Computed values

Calculations on YMg2Ag2Sn2 (space group R-3m) with DFT (r2SCAN) yield a theoretical band gap with spin-orbit coupling of 0.00 eV.